| Crystal | Space group | System | Method | Result |
|---|---|---|---|---|
| Ag2CdGeSe3Te | Cm | -1% uniaxial strain along [100] | HSE | longest distance from Ag to its first shell of neighbours 2.774 Å; mean transverse strain 0.348 % |
| Ag2CuPO4 | P1 | +1.6% uniaxial strain along [001] | HSE | longest distance from Ag to its first shell of neighbours 2.766 Å |
| Ag7Pb3 | C2/m | at 5 GPa | r²SCAN | longest distance from Ag to its first shell of neighbours 3.195 Å; change in volume -5.844 % |
| Ag2Cu2AlInGa2Se4Te4 | C2 | +1% biaxial strain in the (100) plane | r²SCAN | longest distance from Ag to its first shell of neighbours 2.769 Å; strain normal to the (100) plane -0.783 % |
| AgC2N3 | Pnma | -1.5% biaxial strain in the (001) plane | r²SCAN | longest distance from Ag to its first shell of neighbours 2.073 Å; strain normal to the (001) plane 2.185 % |
| Pd5Ag2Cu2Sn3 | Imm2 | +2.4% uniaxial strain along [001] | r²SCAN | longest distance from Ag to its first shell of neighbours 3.241 Å; mean transverse strain -0.904 % |
| AgCu3 | C2/m | +1.2% biaxial strain in the (001) plane | r²SCAN | longest distance from Ag to its first shell of neighbours 2.705 Å; strain normal to the (001) plane -1.757 % |
| SrLaAgSe3 | C2/m | -1.5% biaxial strain in the (010) plane | HSE | longest distance from Ag to its first shell of neighbours 2.776 Å; strain normal to the (010) plane 1.033 % |
| AgRu2Al3In | Amm2 | +1.2% biaxial strain in the (001) plane | r²SCAN | longest distance from Ag to its first shell of neighbours 3.315 Å; strain normal to the (001) plane -1.367 % |
| NiPtAg4Cu10 | Pm | -3% uniaxial strain along [001] | r²SCAN | longest distance from Ag to its first shell of neighbours 2.854 Å; mean transverse strain 0.981 % |
| V6Cu3Ag | Amm2 | +1% biaxial strain in the (100) plane | r²SCAN | longest distance from Ag to its first shell of neighbours 3.044 Å; strain normal to the (100) plane -0.834 % |
| Au3Ag2Zn | Cmmm | -1% uniaxial strain along [100] | r²SCAN | longest distance from Ag to its first shell of neighbours 2.998 Å; mean transverse strain 0.479 % |